Computed values

## Ag₂CO₃ in P6̄, In_C center (site 3 of 3), 1/6 substitution
DD-r2SCANH results
remark: doubtful: the k-mesh, or the interpolation on it, may be too coarse
calculated largest Eg near the Fermi energy: 1.418 eV
expt.: undoped Ag2CO3 (monoclinic, P21/m): band gap 2.5 eV

## In₂BaO₄ in I4₁/amd, P_O center, 1/16 substitution
DD-r2SCANH results
calculated highest occupied to lowest unoccupied eigenvalue gap: 1.864 eV
total magnetization of the cell: 1 μB
maximum local spin moment: 0.338 μB

## OsK₂Cs₂O₄(010) in C2/m, 9.6 Å slab
HISS results
CBM depth below vacuum: 1.97 eV

## Cu₆AgIr in P4/mmm, neutral Va_Ag center, 32-atom supercell, referenced to the pure elements
hybrid DFT (HSE06) results
remark: doubtful: it includes the strain energy of another functional's geometry
defect formation enthalpy ΔHf: 1.25 eV

## Si₅Ge₄Sn in Cm, C_Sn center, 1/5 substitution
GW (G0W0@r2SCAN) results
calculated largest Eg near the Fermi energy: 0.854 eV
calculated highest occupied to lowest unoccupied eigenvalue gap: 0.854 eV

## GaNi₂Ti₂ in P4/mbm, neutral Va_Ni center, 30-atom supercell, referenced to the pure elements
hybrid DFT (HSE06) results
remark: doubtful: it includes the strain energy of another functional's geometry
defect formation enthalpy ΔHf: 1.07 eV

## AgSrBa₂ in R3m
HISS results
DOS within ~0.2 eV of EF: 1.084 states/eV per atom
mean Fermi velocity ⟨vF⟩: 2.593 10⁵ m/s

## Hg₃CdMgTe₅ in Imm2
DFT (r2SCAN) results
lattice constant a: 4.645 Å
length of lattice vector b: 4.645 Å
cell parameter along the c axis: 32.55 Å
calculated density: 6.508 g/cm³
average distance from each atom to its closest neighbor: 2.829 Å
minimum nearest-neighbour distance: 2.796 Å